acetic acid adsorbed on Si(111), with one Cl on each top Si atom, molecular adsorption, coverage 0.87 nm⁻² by r2SCAN+rVV10 => shortest nonbonded distance from O of the adsorbed species to Cl of the substrate surface 3.24 Å, maximum change in C–H bond length upon adsorption 0.002 Å, maximum change in C–O bond length upon adsorption 0.002 Å, maximum change in O–H bond length upon adsorption 0.001 Å